r2SCAN ΔSCF on r2SCAN+rVV10 geometries run on clean GaAs(110) slab, surface As atom (bonded to 3 Ga; level with the surface's top heavy atom; one of 6 alike) (remark: its calibration, in a metal, may not carry over) finished: core-level As 3d5/2 binding energy (from the vacuum level, calibrated to one measured line) = 45.49 eV